Simulation summary

Compound & Symmetry & Case & Theory & Remark & Result & expt. \\
\hline
Ti$_8$Al$_2$CN$_5$ & P$\bar{3}$m1 & oxygen replacing nitrogen (site 3 of 3), 20% O doping & SCAN+rVV10 & - & density of states within about 0.4 eV of the Fermi level 0.365 states/eV per atom & - \\
KCaBrI$_2$ & P2$_1$/m & - & r2SCAN meta-GGA & - & mean electron mass 0.79 electron masses & - \\
Sc$_4$TiSb$_5$ & I4/mmm & - & DFT (PBEsol) & - & volume 23.7 Å³ per atom & - \\
Ca$_6$Ir$_6$AlGa$_2$ & Immm & - & PET-OMat-S (machine-learned potential) & - & bulk modulus 90 GPa & - \\
NbRh & P4/mmm & - & r2SCAN+D3(BJ) & - & computed band gap 0.00 eV & band gap = 0 eV (L1_0, a metal, no gap) \\
Pt$_3$AgCu$_2$Al$_2$ & Pmmm & neutral aluminum vacancy, 32-atom supercell, elemental reference states & r2SCAN+D3(BJ)+SOC & doubtful: it includes the strain energy of another functional's geometry & defect formation energy 2.40 eV & - \\
HfZrSSe$_3$ & Cm & 2D slab, 1L & PET-MAD-S 1.6+D3(BJ) (machine-learned potential) & - & cleavage energy 0.34 J/m² & - \\
Mn3Sn2 & R-3m & - & r2SCAN meta-GGA & not the ground state; doubtful & elastic constant C44 46.17 GPa; Poisson's ratio (Hill average) 0.196; longitudinal speed of sound in a polycrystal 3.995 km/s; transverse speed of sound in a polycrystal 2.457 km/s; elastic Debye temperature 302.0 K & - \\
half-Heusler TiPtGe & F-43m & W substituting for Ti, 1 in 8 & DFT (PBEsol) & doubtful: the moment doesn't fit the electron count, so bands are partly filled on this k-mesh & net spin moment of the cell 1.571 μB; largest spin moment on one atom 0.570 μB & - \\
TaNb6C2N5 & P-6m2 & - & DFT (PBEsol) & - & density of states within about 0.4 eV of the Fermi level 0.372 states/eV per atom & - \\
MgYNi$_2$Ga$_2$ & P$\bar{3}$m1 & - & SevenNet-l3i5 (machine-learned potential) & - & shear modulus (Hill average) 30.88 GPa; Young's modulus (Hill average) 83.90 GPa; elastic constant C11 172.4 GPa; elastic constant C12 95.36 GPa; elastic constant C13 66.30 GPa; elastic constant C33 118.3 GPa & - \\
(1 1 0) CsRbTe$_3$ surface & Cmc2$_1$ & 20.5 Å thick & r2SCAN meta-GGA & - & surface energy 0.16 J/m² & - \\